Q: What does r²SCAN give for Sr2La2MoO8 (P-1, No. 2)?
A: The volume is 14.5 Å³/atom.